Task: estimate the scalar-relativistic PBE0 result for an isolated neutral Li–O atom pair (lowest electronic state found, head-on collision, vs. center-of-mass energy) (remark: not checked against measurements).
Answer: r<sub>min</sub> at 1 eV 1.091 Å, r<sub>min</sub> at 3 eV 1.026 Å, r<sub>min</sub> at 10 eV 0.884 Å, r<sub>min</sub> at 30 eV 0.669 Å, r<sub>min</sub> at 100 eV 0.4309 Å and r<sub>min</sub> at 300 eV 0.2825 Å

Experiment gives AlN (wurtzite, P63mc) a defect level above the valence band of 740 meV (film, for Zn, acceptor, photoluminescence).
Task: estimate the r2SCAN meta-GGA result for Zn on Al's site in wurtzite AlN in P63mc (in its lowest form at each charge) (remark: not checked against measurements).
Answer: acceptor ionization energy (-1/0) 0.57 eV, pressure coefficient of the energy separation from the VBM up to the (0/-1) level 3 meV/GPa and pressure dependence of the (0/-1) level depth below E<sub>C</sub>, d(E<sub>C</sub> − E<sub>T</sub>)/dP 39 meV/GPa

Q: What does r²SCAN + T-matrix and Boltzmann transport give for a Sc-on-Ga substitution in cubic gallium arsenide (neutral point defects, number density 1·10²⁰ cm⁻³) (remark: this method missed its lab check)?
A: The lattice thermal conductivity at room temperature with defect scattering from the mass difference only is 40.2 W/(m K) and the κ<sub>L</sub> (300 K, defect IFC perturbation only) is 25.6 W/(m K).

Task: estimate the optB88-vdW//rev-vdW-DF2 result for CH<sub>3</sub>CH* → CH<sub>3</sub>C* + H* on Mo(111) (remark: not checked against measurements).
Answer: Δ<sub>r</sub>E for separately adsorbed species -0.52 eV